First-principles data

When NiNb7 (R-3m, #166) is calculated with GFN1-xTB (tight binding), the volume is 18.6 Å³ per atom.
When Ba2Nb5O9 (P4/mmm) (+0.75% biaxial strain in the (100) plane) is calculated with HSE06, the calculated E_gap is 0.00 eV.
We ran HSE06 on Zr3NbMg2C2 (P-6m2) and found that its density of states within about 0.4 eV of the Fermi energy is 0.486 states/eV per atom.
We ran HSE06 on SnGd3C (Pm-3m, #221) (lattice fixed to that of Gd3SnO) and found that its calculated E_gap is 0.00 eV.